First-principles data

hybrid DFT (HSE06) gives the (001) surface of ZnSi2O5 (space group Cmcm) (14.6 Å film) a calculated electronic band gap of 4.96 eV.
hybrid DFT (HSE06) predicts that ordered Ge0.5Si0.5O2(010) surface (space group Cmmm) (6.1 Å film) has a calculated electronic band gap of 4.63 eV.
DFT-LDA gives Ti4Al3(0001) surface (space group P63/m) (11.2 Å film) a calculated electronic band gap of 0.00 eV.
hybrid DFT (HSE06) predicts that CaMg5AlIn (space group C2/c) has a calculated electronic band gap of 0.00 eV.
HSEsol gives TiNi3Al4(100) surface (space group I4/mmm) (3.9 Å film) a calculated electronic band gap of 0.00 eV.
DFT (PBEsol) gives Pb6S5Te(100) surface (space group C2/m) (10.4 Å film) a calculated electronic band gap of 0.68 eV.
hybrid DFT (HSE06) gives CoNiInSb(100) surface (space group P21) (9.7 Å film) a calculated electronic band gap of 0.00 eV.
SCAN0 predicts that CdHg2S3 (space group Cmc21) has a calculated electronic band gap of 1.67 eV.
hybrid DFT (HSE06) gives a film, in (10-10) orientation, of Sc6MnAs2 (about 12 Å thick (on the ordered crystal's own axes), with Hf for the outermost Sc) a calculated electronic band gap of 0.00 eV.
r2SCAN+D3(BJ)+SOC predicts that CaCdI4 (space group C2/m) has a calculated electronic band gap of 2.49 eV.
r2SCAN+SOC gives the (001) surface of Sc3BiTe2 (space group Immm) (6.2 Å film) a calculated electronic band gap of 0.00 eV.
DFT-LDA predicts that NbPd(110) surface (space group P4/mmm) (11.8 Å film) has a calculated electronic band gap of 0.00 eV.